- petedunnite (CaZnSi2O6) in C2/c, at 300 K: r2SCAN median free path (heat carriers) 17 nm, median speed (heat carriers) 3.6 km/s, median lifetime (heat carriers) 4.2 ps
- Mg3MnN4 in Pmn21: r2SCAN formation energy -0.7 eV per atom
- C18H15AgN4O4 in P-1, hole carriers: r2SCAN + SOC (remark: The holes are so heavy that they may hop rather than move in bands, which the calculation assumes) Seebeck coefficient at 600 K (doping 1e+18 per cm³) 720 μV/K, Seebeck coefficient at 600 K (doping 1e+19 per cm³) 522 μV/K, Seebeck coefficient at 600 K (doping 1e+20 per cm³) 322 μV/K, Seebeck coefficient at 600 K (doping 1e+21 per cm³) 109 μV/K
- RuLaCa2O6 in Pc: r2SCAN nearest neighbours (Ru–O) 1.95 Å, nearest neighbours (Ca–O) 2.25 Å, nearest neighbours (La–O) 2.38 Å
- MgBiTeO6 in P-31c, hole carriers: HSE06 + SOC Seebeck coefficient at 900 K (doping 1e+18 per cm³) 9 μV/K, Seebeck coefficient at 900 K (doping 1e+19 per cm³) 9 μV/K, Seebeck coefficient at 900 K (doping 1e+20 per cm³) 10 μV/K, Seebeck coefficient at 900 K (doping 1e+21 per cm³) 14 μV/K
- Sb2Se2S in R3m: r2SCAN+rVV10 and r2SCAN mean electronic permittivity 19.76
- cinnabar (HgS): r2SCAN+rVV10 and r2SCAN electron Frohlich coupling 1.54, electron polaron binding 30 meV, electron polaron mass 0.79 m_e, mean longitudinal polar phonon 19 meV
- Ba3ZnON2 in P4/mmm: r2SCAN rms displacement along one axis at 298 K (Ba) 0.102 Å, rms displacement along one axis at 298 K (Zn) 0.100 Å, rms displacement along one axis at 298 K (O) 0.148 Å, rms displacement along one axis at 298 K (N) 0.118 Å
- Cu2MgP2O8 in P1: r2SCAN volume 11 Å³ per atom
- Sn2ZnNa2S6 in Fdd2, 300 K: r2SCAN+rVV10 frequency below which heat is carried (50%) 29 cm-1, frequency below which heat is carried (90%) 143 cm-1
- C6H10S in C2/c: r2SCAN+rVV10 vibrational free energy (50 K) 229 meV/atom, vibrational free energy (100 K) 228 meV/atom, vibrational free energy (200 K) 221 meV/atom, vibrational free energy (298 K) 211 meV/atom, vibrational free energy (600 K) 163 meV/atom, vibrational free energy (1000 K) 65 meV/atom
- Mn7SiO12 in I41/acd, at 600 K: r2SCAN+U median free path (heat carriers) 18 nm, median speed (heat carriers) 3.8 km/s, median lifetime (heat carriers) 5.0 ps
- NaSn(C2O4)F·H2O in P-1: r2SCAN+rVV10 rms displacement along one axis at 0 K (Na) 0.070 Å, rms displacement along one axis at 0 K (Sn) 0.044 Å, rms displacement along one axis at 0 K (H) 0.144 Å, rms displacement along one axis at 0 K (C) 0.059 Å, rms displacement along one axis at 0 K (O) 0.072 Å, rms displacement along one axis at 0 K (F) 0.068 Å
- SrCaCoP2O8 in P-1, 600 K: r2SCAN+U frequency below which heat is carried (50%) 52 cm-1, frequency below which heat is carried (90%) 217 cm-1
- ZnCdHg2S4 in I-42m, hole carriers: HSE06 + SOC highest power factor over relaxation time (with a coefficient of at least 100 microvolt per K, 300 K) 12 ×10¹⁰ W/(m K² s)
- IrCuCa3O6 in C2/c: r2SCAN vibrational free energy (50 K) 58 meV/atom, vibrational free energy (100 K) 56 meV/atom, vibrational free energy (200 K) 46 meV/atom, vibrational free energy (298 K) 28 meV/atom, vibrational free energy (600 K) -65 meV/atom, vibrational free energy (1000 K) -246 meV/atom